Task: estimate the HSE result for AlAsO$_4$ (I$\bar{4}$) ((001) plane strained biaxially by +3%).
Answer: computed electronic band gap 6.41 eV